Computed values

SG4 predicts that Y2S (space group P4/nmm) has a heat of formation of -1.38 eV atom⁻¹. SevenNet-l3i5 (machine-learned potential) gives Mg<sub>4</sub>RhZn (space group P4/mmm, no. 123) a heat of formation of -0.24 eV atom⁻¹. LDA predicts that HgZn<sub>2</sub>SSe<sub>2</sub> (space group P3m1, no. 156) has a heat of formation of -0.54 eV atom⁻¹. OFR2 gives TaW2Mo2C5 (space group P3m1) a heat of formation of -0.27 eV atom⁻¹. LDA predicts that BaPbF<sub>2</sub>Br<sub>2</sub> (space group P4mm, no. 99) (remark: doubtful: it includes the strain energy of another functional's geometry) has a heat of formation of -2.64 eV atom⁻¹. rVV10 gives Co<sub>3</sub>NiCu<sub>2</sub>Sn<sub>2</sub> (space group Fmmm, no. 69) (remark: doubtful: it includes the strain energy of another functional's geometry) a heat of formation of 0.12 eV atom⁻¹. LDA gives Ga<sub>3</sub>AlAsSb<sub>2</sub>P (space group Pm, no. 6) a heat of formation of -0.27 eV atom⁻¹. LDA predicts that Mo<sub>3</sub>S<sub>3</sub>Se<sub>2</sub>Te (space group Cm, no. 8) has a heat of formation of -0.85 eV atom⁻¹. OFR2 gives Hf<sub>2</sub>Zn (space group I4/mmm, no. 139) a heat of formation of -0.19 eV atom⁻¹. OFR2 gives CaAgLaGa (space group F-43m, no. 216) a heat of formation of -0.43 eV atom⁻¹. HSE06 gives Pd3Ni3CuAu2In3 (space group P-1) a heat of formation of -0.31 eV atom⁻¹. PET-OMat-S (machine-learned potential) predicts that Cd<sub>4</sub>SSe<sub>2</sub>Te (space group R3m, no. 160) has a heat of formation of -0.57 eV atom⁻¹. r2SCAN predicts that Sc<sub>4</sub>Ru<sub>3</sub>In (space group P4/mmm, no. 123) has a heat of formation of -0.60 eV atom⁻¹. rVV10 predicts that AsSeBr (space group P2<sub>1</sub>/m, no. 11) has a heat of formation of -0.42 eV atom⁻¹. PET-OMat-S (machine-learned potential) gives TaRuCo (space group P6<sub>3</sub>/mmc, no. 194) a heat of formation of -0.27 eV atom⁻¹. HSE06 gives B2NP (space group R3m) a heat of formation of -0.35 eV atom⁻¹. PBEsol predicts that HfSc<sub>3</sub>Ta<sub>4</sub>Ga<sub>4</sub> (space group I4mm, no. 107) has a heat of formation of -0.38 eV atom⁻¹. revTPSS gives Y2LiSn (space group P4/mmm) (remark: doubtful: it includes the strain energy of another functional's geometry) a heat of formation of -0.50 eV atom⁻¹. HSE06 predicts that NaCaP (space group P4/nmm, no. 129) has a heat of formation of -0.77 eV atom⁻¹. r2SCAN predicts that Ti2Tl (space group I4/mmm) has a heat of formation of -0.04 eV atom⁻¹. PET-MAD-S 1.6 (machine-learned potential) predicts that Li<sub>2</sub>Al<sub>2</sub>Se<sub>3</sub>Te (space group C2, no. 5) has a heat of formation of -1.16 eV atom⁻¹. SCAN+rVV10 gives Li<sub>3</sub>Ta<sub>2</sub>BiO<sub>9</sub> (space group P-3m1, no. 164) a heat of formation of -2.23 eV atom⁻¹. PET-OMat-S (machine-learned potential) predicts that MoPt4 (space group I4/m) has a heat of formation of -0.30 eV atom⁻¹. r²SCAN+rVV10 predicts that PdNiGeSi (space group Pmc2<sub>1</sub>, no. 26) has a heat of formation of -0.40 eV atom⁻¹.